An N atom (bonded to 5 Ti at 2.05 to 2.17 Å; 3.5 Å from the defect's centre; in the electrode's outer plane) at Al on Hf's site (3.1 Å into the amorphous HfO2 from the electrode's outer plane) in a stack of amorphous HfO₂ sandwiched between TiN(001) electrodes with 5.2 additional O atoms/nm² was studied in PBEsol ΔSCF on r²SCAN geometries (remark: atoms' shifts narrowly missed their lab check; one small model of the interface; the stack has a lower, rebuilt form; includes a wider rearrangement of the stack), where its XPS binding energy of N 1s with respect to the Fermi level, calibrated to a single experimental line equals 396.64 eV, its shift in the nitrogen 1s binding energy from its average in the interior of the electrode in the structure without the defect equals -0.86 eV, its initial-state term of the N 1s XPS chemical shift, measured from the mean peak position within the electrode of the model without the defect equals -0.77 eV and its screening term of ΔBE(N 1s) vs. avg. BE inside the electrode without the defect equals -0.09 eV.
the Σ3 (110)/(114)[1-10] asymmetric tilt grain boundary in bcc Mo was studied in PBEsol + Landauer transport (remark: the same calculation in r2SCAN missed its lab check), where its AR equals 0.866 fΩ m², its electron reflection coefficient R (mean), (110) side incidence equals 50.2 %, its electron reflection coefficient R (mean), (114) side incidence equals 53.0 % and its Landauer conductance per unit area equals 0.5957 ×10¹⁵ S/m².
Within DFT-HSE06, an O vacancy defect in rutile titania (P4₂/mnm) (charge +1, spin 1/2, about Cs symmetry, nucleus: Ti with 6 O at 1.99 to 2.05 Å, with the most spin) (remark: hardly checked against measurements for such a metal; the defect's images may have set the spin's place; its structure isn't quite that of the measured centre; the orbital term is left out, and may be large) is found to have a dipolar hyperfine constant T for ⁴⁷Ti (A∥ = a_iso + 2T) of 12.9 MHz.
C on Zn's site in ZnTe (F-43m) was studied in DD-RSH-CAM, where its shortest C–Zn bond length, q = -2 equals 1.93 angstrom, its carbon displacement from the lattice site in the -2 charge state equals 2.54 angstrom, its shortest C–Zn bond length, q = -3 equals 1.93 angstrom and its carbon displacement from the lattice site in the -3 charge state equals 2.61 angstrom.
A pair made of a native O interstitial and a native O interstitial in ferroelectric orthorhombic hafnia (lowest-energy configuration for each charge state) was studied in DFT-r2SCAN (remark: not checked against measurements), where its defect relaxation volume in charge state +2 at EF = E_VBM equals 17.5 Å^3, its relaxation volume in charge state +2 with the Fermi level at the conduction band minimum equals 21.0 Å^3, its slope of defect formation energy vs. (001) biaxial tensile strain, charge state +2, Fermi level at VBM equals -270 meV/% and its first derivative of the defect formation energy with respect to tensile strain, [100] uniaxial stress, q = +2, Fermi level pinned at the top of the valence band equals -119 meV/%.
Within ωB97M-V/C-PCM//B3LYP-D4, silicon–carbon bond cleavage by H₃PO₄ under aqueous conditions for SiC or SiCO modeled as the cluster Si(OH)₃-CH₂SiH₃ (dissociative route in 1 M etchant with 3 extra explicit solvent waters) (remark: this method missed its lab check) is found to have an overall free-energy barrier ΔG‡ (25 °C, largest climb from the reactants or any earlier minimum) of 147.7 kJ/mol and a log10 of the reaction rate per bond in 1/s from the Eyring equation at 25 °C with 1 M etchant of -13.1.
An O atom (bonded to 3 In and 1 Zn at 2.10 to 2.33 Å) in a-InGaZnO₄ at a low density of 5.24 g/cm³ (quenched, defect-free, sample ID 3) was studied in r²SCAN with semicore states (remark: such values missed their lab check; a learned potential made the glass), where its ¹⁷O quadrupolar coupling constant C_Q equals 4.05 MHz.
Within DFT (LDA), Zr-substituted perovskite SrTiO₃ (1 Zr on Ti sites per 4 formula units) ((111) film at +2% biaxial strain, space group P1, pseudocubic axes a ≤ b ≤ c, single domain at 0 K and fixed strain) (remark: the same calculation in r2SCAN+rVV10 missed its lab check; for one orientation of the dopants; the cell is polar, so this may be a frozen ferroelectric's response; omits the quantum motion that keeps real SrTiO3 non-polar) is found to have a smallest principal value of the zero-frequency dielectric tensor of 46.4, an intermediate principal static dielectric constant of 86.7 and a max. principal static k-value of 120.